Compound & Space group & Case & Method & Remark & Result & experiment \\
\hline
ReSTe & F-43m & (001) face, 10.2 Å thick film & r2SCAN & - & work function 4.7 eV & - \\
WMo$_{3}$Te$_{2}$S$_{6}$ & Pm & - & PW91 & doubtful & electron effective mass 0.65 m_e & - \\
YAl$_{2}$Ge$_{2}$ & P-3m1 & antimony incorporated on the germanium sublattice, substitution level 1/12 & r2SCAN & - & density of states within about 0.4 eV of the Fermi level 0.310 states/eV per atom & - \\
BeFeNi2 & P4/mmm & (110) surface, 7.2 Å film & PBEsol & - & density of states within about 0.2 eV of the Fermi level 0.777 states/eV per atom; spin polarisation near the Fermi level -44.96 %; largest spin moment on one atom 2.932 μB & - \\
Mo$_{4}$S$_{4}$SeTe$_{3}$ & P3m1 & - & LDA & - & density of states within about 0.4 eV of the Fermi level 0.082 states/eV per atom & - \\
SiSn & Cm & (010) face, hydrogen-terminated film, 4.2 Å thick & PBEsol & - & ionization potential 4.9 eV & - \\
Ga$_{2}$AlInAs$_{2}$Sb$_{2}$ & Pm & - & PBEsol & - & formation energy -0.2 eV/atom & - \\
wurtzite ZnTe & P63mc & (10-10) surface, 3.7 Å film & SevenNet-0 (machine-learned potential) & - & surface energy 0.1 J/m2 & ZnTe (F-43m): surface energy 0.56 J/m² ((110) face, fracture energy, fracture experiments) \\
HfGeSi2O8 & P21 & - & PBEsol & doubtful: the cell and its end members may not have kept one structure & energy of mixing from HfSiO4 and GeSiO4 in the P21 structure 6.788 meV/atom & - \\
GaAl$_{3}$B$_{2}$As$_{6}$ & Cm & - & PBE & - & calculated widest gap near the Fermi level 0.608 eV; calculated gap between filled and empty levels 0.608 eV & - \\
SnGeSb4Te8 & Cm & - & MACE-MPA-0+D3(BJ) (machine-learned potential) & - & volume 31 Å³/atom & - \\
LaTaN$_{2}$F$_{2}$ & Cmc2$_{1}$ & (110) face, 3.7 Å thick film & PBE & - & electron affinity 2.9 eV & - \\
h-MgO & P63/mmc & - & HSE06@PBE & - & calculated widest gap near the Fermi level 4.900 eV; calculated gap between filled and empty levels 4.900 eV & MgO (cubic, Fm-3m): band gap 7.5 eV \\
LaGaSb2 & C2221 & (110) surface, 12.8 Å film & r2SCAN & doubtful: it includes the strain energy of another functional's geometry & surface energy 0.9 J/m2 & - \\
In$_{3}$PAs$_{2}$ & Imm2 & (100) face, 4.3 Å thick film & PBEsol & - & ionization potential 5.2 eV & - \\
AgCu$_{5}$Sn$_{2}$ & Pmm2 & cadmium incorporated on the tin sublattice (site 1 of 2), dopant: Cd, 25% & LDA & - & density of states within about 0.4 eV of the Fermi level 0.276 states/eV per atom & - \\
Li4I3Cl & Pm-3m & - & PBEsol & - & formation energy -1.5 eV/atom & - \\
TiSiC$_{2}$ & Cm & arsenic incorporated on the carbon sublattice (site 8 of 8), substitution level 1/24 & TPSS & - & net spin moment of the cell 0.981 μB; largest spin moment on one atom 0.127 μB & - \\
Y$_{4}$C$_{4}$IBr$_{3}$ & - & 2D slab & PET-OMAD-S (machine-learned potential) & - & energy of mixing from YCBr and YCI as such sheets 0.816 meV/atom & - \\
Sc4InAl2GaN8 & P2/m & Si substituting for Al, 1 in 4 & PW91 & - & calculated widest gap near the Fermi level 0.465 eV; calculated gap between filled and empty levels 0.000 eV & - \\
Al$_{2}$NP & R-3m & (11-20) face, 9.4 Å thick film & PBEsol & - & density of states within about 0.2 eV of the Fermi level 0.138 states/eV per atom & - \\
InGa3PBiSb2 & Cm & - & PBE & - & volume 30 Å³/atom & - \\
ScInO3 & P63/mmc & neutral In vacancy, 30-atom cell, from the pure elements & PBE & - & formation energy 8.1 eV & - \\
TaWSe$_{4}$ & P-6m2 & phosphorus incorporated on the selenium sublattice (next to 3 Ta), substitution level 1/16 & LDA & - & density of states within about 0.4 eV of the Fermi level 0.370 states/eV per atom & - \\